Calculated properties

Crystal & Space group & Case & Method & Remark & Result \\
\hline
fluorinated (111) surface of cubic bixbyite Y$_2$O$_3$, 3.1 F atoms/nm² & - & ligand transfer F* + SiHCl(CH3)2 → Cl* + SiHF(CH3)2, which hands Cl to a top Y atom (originally bonded to 3 O and 3 F), 1.94 nm² surface cell & HSE06-D3(BJ)//r²SCAN+rVV10 & r2SCAN+rVV10 missed its lab check on barriers; the reagent may bind far more strongly at the surface's O & activation energy from the adsorbed state 1.00 eV; highest overall barrier between any state and a later state, with the desorption step counted 1.00 eV \\
one-electron, one-H⁺ reduction of [WOF(OH)$_2$(H$_2$O)$_2$] to [WF(OH)$_3$(H$_2$O)$_2$] in aqueous solution & - & - & PBE0-D3(BJ)/SMD//B3LYP-D4 with no outer waters & the same calculation in ωB97M-V/SMD missed its lab check; the method's mean absolute error on like measurements is 0.38 V & standard reduction potential vs. SHE -0.93 V \\
reaction PtCl2(CO)2* → PtCl2(CO)* + CO* on Si-terminated PtSi(011) (axes b < a < c) precovered with 17.7 Pt per nm² & - & surface cell area 1.58 nm² & harmonic transition-state theory on r²SCAN+rVV10//rev-vdW-DF2 & the same calculation in rev-vdW-DF2 missed its lab check on clean surfaces' barriers; the surface itself rearranges; an adsorbed state may be short-lived; may be too fast, as any rise to the separated fragments isn't counted & log10 k$_{fwd}$ (s⁻¹) at 200 °C 12.7; log10 k$_{fwd}$ (s⁻¹) at 300 °C 12.8; log10 k$_{fwd}$ (s⁻¹) at 400 °C 12.8 \\
β-Si3N4(0001) with 6.0 Si-H and 6.0 NH per nm² & - & surface N atom (bonded to 2 H and 2 Si; donating an H bond to Br; 0.1 Å below the adsorbate-free surface's top heavy atom) beside reacted HBr (split into Br (with no bond to the surface) and H (on N)), surface concentration Γ = 0.67 nm⁻² & PBEsol ΔSCF on r²SCAN+rVV10 geometries & its lab check passed, but had no case like this; other products may be lower & N 1s core-level binding energy (CLBE, from the surface's pre-adsorption vacuum level, aligned to one measured peak) 404.05 eV; ΔBE(N 1s) vs. the substrate peak 2.43 eV \\
InGaZnO$_4$ & - & primary knock-on oxygen atom, layered, Ga/Zn ordered, cell edges b < a < c, bound to 1 Ga and 3 In, 182 atoms in the cell, 0 K, PKA direction some 3° off [010] (43° from the nearest bond direction), aimed 0.2 Å wide of the O atom 3.3 Å ahead, one 15.7 eV recoil trajectory & HSE06 on r²SCAN geometries & not checked against measurements; may depend on the k-points and the cell's size & E$_{stored}$ (relaxed defect configuration) 6.28 eV \\
ordered In$_{0.5}$Al$_{0.5}$P & #115 & Li$_\text{i}$ & DD-RSH-CAM & - & closest lithium–phosphorus distance, charge state +1 2.40 Å \\
diamond:Sn (Fd-3m host, 3.12% Sn occupancy of the C sites, 5.5×10²¹ dopants per cm³) & - & neutral dopants arranged periodically, fixed undoped r2SCAN cell, without spin-orbit interaction & LAK on r²SCAN geometries & not checked against measurements & centroid of the Sn p resonance in the valence band relative to E$_{VBM}$ -1.30 eV; bottom of the Sn p level in the valence band (above the valence band edge) -1.71 eV; top of the Sn p level in the valence band above the valence band edge -0.79 eV; filling fraction of the Sn p level lying in the VB 100 %; share on Sn of the Sn p level in the valence band 29 % \\
pristine monoclinic HfO$_2$(001) & - & surface O atom (bonded to 2 Hf, and to Al of the adsorbate; 0.1 Å above the adsorbate-free surface's top heavy atom; one of 2 alike) beside reacted AlMe2(OiPr) (split into C4H10AlO (on Hf and O) and CH3 (on Hf)), surface concentration Γ = 0.95 nm⁻² & r²SCAN on r²SCAN+rVV10 geometries & the surface is metastable, as it has a lower form; other products may be lower & Q$_{Bader}$ of O (ground state) -1.46 e; O Bader charge (core-hole state, incl. hole charge) -0.86 e; range of initial-state O 1s core-level shifts among like atoms (max − min) 0.17 eV \\
Si$_2$H$_6$(ad) → 2 SiH$_3$(ad) on Si-terminated TaSi$_2$(10$\bar{1}$2), precovered with 9.2 Cl per nm² & - & surface cell area 1.53 nm² & rev-vdW-DF2 & this method missed its lab check on clean surfaces' barriers; the surface itself rearranges; the layer rearranges into a lower form than its reference; it may split as it lands; the layer has a lower arrangement that the search missed; counts from the reactant's rearranged layer; the top may be too high, as its layer is in a higher form than the reactant's; may include a further rebuilding of the surface; the layer is metastable; only an estimate, as no saddle converged & activation energy (E$_a$) relative to the adsorbed reactant state 2.73 eV \\
Ca adatom on freestanding 1H-MoS$_2$ (monolayer) with one Mo atom substituted by Nb & - & at its landing site & r²SCAN+rVV10 & this method missed its lab check & normal distance to the central plane of the 2D layer 3.36 Å \\
zinc-blende GaSb & - & H$_\text{Sb}$, neutral, H relaxed off-center, resembling a vacancy-interstitial pair & r²SCAN + T-matrix and Boltzmann transport & this method missed its lab check; rough, as an atom is too loosely held to be harmonic & defect concentration for a 10% reduction in lattice thermal conductivity at 300 K 1e+18 cm^-3; defect concentration for a 50% reduction in lattice thermal conductivity at 300 K 1.8e+19 cm^-3 \\
step in which adsorbed MoBr$_4$ and adsorbed SiH$_3$ react to give adsorbed MoBr$_3$ and adsorbed SiH$_3$Br on Si-terminated Mo$_5$Si$_3$(110) & - & - & r²SCAN+rVV10//rev-vdW-DF2 & this method puts whole depositions too far uphill & ΔE$_{rxn}$ (species adsorbed separately) -1.31 eV \\
gaseous InMe3(OMe2) & - & name: (dimethyl ether)trimethylindium & G0W0@ωB97X-D3(BJ)//ωB97X-D3(BJ) & not checked against measurements & vertical ionization energy from occupied level 8 (counted from the HOMO, degenerate levels as one) 17.1 eV; vertical ionization energy from occupied level 9 (counted from the HOMO, degenerate levels as one) 17.2 eV; vertical ionization energy from occupied level 10 (counted from the HOMO, degenerate levels as one) 20.8 eV; vertical ionization energy from occupied level 11 (counted from the HOMO, degenerate levels as one) 21.2 eV; vertical ionization energy from occupied level 12 (counted from the HOMO, degenerate levels as one) 22.0 eV; vertical ionization energy from occupied level 13 (counted from the HOMO, degenerate levels as one) 22.9 eV \\
ceria (CeO$_2$) & - & Li$_\text{Ce}$ & DD-RSH-CAM & r2SCAN misplaces the host's 4f levels & (+1/0) thermodynamic transition level above the valence band edge 1.39 eV; (+1/0) thermodynamic transition level below the conduction band edge 3.75 eV; (0/−3) thermodynamic transition level above the valence band edge 2.17 eV; (0/−3) thermodynamic transition level below the conduction band edge 2.97 eV \\
amorphous phase of In-Ga-Zn-O with 4:1:1 cation stoichiometry & - & O atom (bonded to 1 In, 2 Ga and 1 Zn at 1.86 to 2.15 Å), sample 6, generated by quenching, no defect introduced & HSE06 on r²SCAN geometries & such values missed their lab check; a learned potential made the glass & oxygen-17 quadrupolar coupling C_Q -2.23 MHz \\
Si vacancy near the interface of HfO$_2$/SiO$_2$ on (110)-oriented Si & - & 0.8 Å into the Si from interface 1, the upper (110) face of Si against SiO2, at a site bonded to 1 O + 3 Si & HISS & one site in one model; shallow levels aren't counted; includes a wider rearrangement of the stack & equilibrium charge state at E$_F$ = E$_{VBM}$ of Si 1 e; most stable charge state for a Fermi level at the Si conduction-band edge 0.00 e \\